Simulation summary

rVV10 predicts that neutral interstitial Cu in trigonal ordered HfS0.2Se1.8 (P3m1) (60-atom cell) (remark: doubtful) has a net spin moment of the cell of 0.240 μB and a largest spin moment on one atom of 0.031 μB.
WC predicts that a neutral Ba vacancy in BaCoS2O8 (R-3) (48-atom cell) has a net spin moment of the cell of 9.999 μB and a largest spin moment on one atom of 2.736 μB.
rev-vdW-DF2 predicts that a neutral vacant As site in a sheet of Sb3AsS6 (40-atom cell) (remark: doubtful) has a net spin moment of the cell of 0.000 μB and a largest spin moment on one atom of 0.000 μB.
DFT (PBEsol) gives Ge at the O position (site 3 of 5) in B-type Y2O3 (1 in 27) a net spin moment of the cell of 2 μB and a largest spin moment on one atom of 0.690 μB.
r2SCAN+D3(BJ) gives Ta substituting for Ca (10-fold site) in Ca3SiO (Imma) (1 in 18) a net spin moment of the cell of 2.937 μB and a largest spin moment on one atom of 1.239 μB.
SCAN+rVV10 predicts that a neutral Na vacancy (site 1 of 2) in Na2CaSnBr6 (R3) (30-atom cell) has a net spin moment of the cell of 1 μB and a largest spin moment on one atom of 0.286 μB.
DD-RSH-CAM gives a neutral vacant Ge site (site 1 of 2) in tetragonal Ge2Si5 (I-4m2) (70-atom cell) a net spin moment of the cell of 0.000 μB and a largest spin moment on one atom of 0.000 μB.
DFT (PBEsol) gives Mn at the Si position in Zn2SiO4-V (1 in 4) a net spin moment of the cell of 3 μB and a largest spin moment on one atom of 2.316 μB.
r2SCAN meta-GGA predicts that Cd at the Ag position in monoclinic CsAgTeS3 (P2_1/c) (1 in 4) (remark: doubtful) has a net spin moment of the cell of 1 μB.
optB88-vdW gives Cr at the Ge position (site 1 of 2) in monoclinic SnGe2Si3N8 (Pm) (1 in 4) a net spin moment of the cell of 2 μB and a largest spin moment on one atom of 1.776 μB.
OFR2 predicts that a neutral vacant P site in triclinic CdSnPAs (P1) (32-atom cell) (remark: doubtful: the moment doesn't fit the electron count, so bands are partly filled on this k-mesh) has a net spin moment of the cell of 0.770 μB and a largest spin moment on one atom of 0.096 μB.
DFT (PBEsol) gives Ta at the In position in chalcopyrite CuInS2 (1 in 8) (remark: doubtful: the moment doesn't fit the electron count, so bands are partly filled on this k-mesh) a net spin moment of the cell of 1.778 μB and a largest spin moment on one atom of 0.745 μB.
HISS gives Sb at the S position (site 1 of 4) in orthorhombic Hg3Zn3S4Se2 (Pmm2) (1 in 8) (remark: doubtful) a net spin moment of the cell of 1 μB.
LDA+U predicts that S at the F position (site 3 of 3) in α-UOF4 (1 in 24) has a net spin moment of the cell of 1 μB and a largest spin moment on one atom of 0.632 μB.
r2SCAN meta-GGA gives Ga substituting for Te in gamma-TeO2 (P212121) (1 in 8) a net spin moment of the cell of 1 μB and a largest spin moment on one atom of 0.161 μB.
r2SCAN+D3(BJ)+SOC predicts that Mg at the Bi position in demicheleite-(Cl) (BiSCl) (25% Mg) has a net spin moment of the cell of 0.999 μB, a largest spin moment on one atom of 0.402 μB and a largest orbital moment on one atom, in size of 0.014 μB.
PBEsol+U gives S at the F position in a sheet of UO2F2 (1 in 14) a net spin moment of the cell of 1 μB and a largest spin moment on one atom of 0.639 μB.
DFT (PBEsol) predicts that Cd substituting for Al (13-fold site) in Mn3Al9Si (P63/mmc) (1 in 18) (remark: doubtful: the moment doesn't fit the electron count, so bands are partly filled on this k-mesh) has a net spin moment of the cell of 4.027 μB and a largest spin moment on one atom of 1.194 μB.
HSE06 hybrid DFT predicts that Cl at the Se position in tetragonal UOSe (P4/nmm) (12.5% Cl) has a net spin moment of the cell of 16.95 μB and a largest spin moment on one atom of 2.149 μB.
PBEsol+U gives Ti at the Ga position in rhombohedral LaGaO3 (12.5% Ti) a net spin moment of the cell of 0.999 μB and a largest spin moment on one atom of 0.873 μB.
vdW-DF-cx gives a neutral Al-on-Sb antisite (site 3 of 3) in InAl5As3Sb3 (P3m1) (36-atom cell) (remark: doubtful: the moment doesn't fit the electron count, so bands are partly filled on this k-mesh) a net spin moment of the cell of 0.667 μB and a largest spin moment on one atom of 0.190 μB.
MS0 predicts that Na at the Sc position in thortveitite-type Sc2Si2O7 (1 in 6) has a net spin moment of the cell of 1.999 μB and a largest spin moment on one atom of 0.304 μB.
DFT-LDA predicts that Sb at the S position (site 1 of 3) in monoclinic Zn8S3Se4Te (Pm) (1 in 6) (remark: doubtful) has a net spin moment of the cell of 0.369 μB and a largest spin moment on one atom of 0.075 μB.
r2SCAN meta-GGA predicts that a neutral In vacancy (site 7 of 7) in In7AlAs5Sb3 (Pm) (32-atom cell) (remark: doubtful) has a net spin moment of the cell of 0.499 μB and a largest spin moment on one atom of 0.059 μB.
r2SCAN+D3(BJ)-ATM predicts that Si substituting for B in Sr3B2O6 (R-3c) (1 in 8) has a net spin moment of the cell of 1 μB and a largest spin moment on one atom of 0.093 μB.
mBEEF gives Te at the vanadium position in α-Zn3V2O8 (1 in 4) a net spin moment of the cell of 0.998 μB and a largest spin moment on one atom of 0.304 μB.
PBEsol+D3(BJ) gives a neutral vacant Cl site in a sheet of AsSeCl (36-atom cell) (remark: doubtful) a net spin moment of the cell of 0.907 μB.
DFT-LDA predicts that a neutral vacant Cd site (site 3 of 8) in triclinic Cd8S4SeTe3 (P1) (32-atom cell) (remark: doubtful) has a net spin moment of the cell of 0.005 μB.
DFT (PBEsol) predicts that Gd substituting for Bi in Bi2Si3O9 (P63/m) (1 in 4) has a net spin moment of the cell of 7 μB and a largest spin moment on one atom of 6.843 μB.
DFT (PBEsol) gives Ag substituting for Cd in CdGeN2 (I-42d) (6.25% Ag) a net spin moment of the cell of 1 μB and a largest spin moment on one atom of 0.258 μB.
DFT (PBEsol) gives Cd substituting for Ta in double perovskite Sr2AlTaO6 (Fm-3m) (1 in 4) (remark: doubtful: the moment doesn't fit the electron count, so bands are partly filled on this k-mesh) a net spin moment of the cell of 1.757 μB and a largest spin moment on one atom of 0.223 μB.
DFT-LDA predicts that O substituting for Cl in rock-salt KCl (Fm-3m) (6.25% O) has a net spin moment of the cell of 1 μB and a largest spin moment on one atom of 1.004 μB.